DFT results

| Formula | Method | Remark | EWF [eV] |
|---|---|---|---|
| crystalline Ni3Ti on amorphous HfSiO4 with 2 O/nm² between them | r2SCAN | a learned potential made the glass; this method failed its lab check | 4.567 |
| AlPt on amorphous HfO2 | r2SCAN | a learned potential made the glass; this method failed a lab check: effective work function on HfO₂ | 4.122 |
| film of crystalline Ti3V on HfO2, with 2 interfacial O atoms per nm² | r2SCAN | a learned potential made the glass; this method failed its lab check | 3.555 |
| film of Au3Pd on HfO2 | r2SCAN | a learned potential made the glass; this method failed a lab check: effective work function on HfO₂ | 5.009 |
| film of crystalline Ti3TaN4 on HfO2, with 2 interfacial O atoms per nm² | r2SCAN | a learned potential made the glass; this method failed its lab check | 4.226 |
| film of Sr on HfO2 | r2SCAN | a learned potential made the glass; this method failed a lab check: effective work function on HfO₂ | 3.199 |
| film of largely disordered MgPt on Al2O3, with 4.5 interfacial O atoms per nm² | r2SCAN | a learned potential made the glass; this method failed its lab check | 4.543 |
| crystalline AlRu on amorphous Al2O3 with 4.5 O/nm² between them | r2SCAN | a learned potential made the glass; this method failed its lab check | 4.502 |